We ran PBEsol+SOC on Y2LuCrO [P4/mmm] (at 15 GPa) and found that its net moment is 0.60 μB per atom.

We ran r²SCAN on ScTa2Ga4 [I4/mmm] and found that its computed band gap is 0.00 eV.

When La4SeS3Po2 [Cm, monoclinic] is calculated with GGA-PBEsol, the density is 6.240 g/cm³, the mean distance to the nearest neighbour is 2.942 Å, the lattice constant a is 17.70 Å, the lattice constant b is 4.741 Å, the lattice constant c is 8.230 Å and the β of the conventional cell is 117.7 °.

When the Co-Pd-Ni compound CoPdNi4 [F-43m, cubic] is calculated with WC, the density of states within about 0.2 eV of the Fermi level is 1.563 states/eV per atom, the spin polarisation near the Fermi level is -69.18 % and the largest spin moment on one atom is 1.997 μB.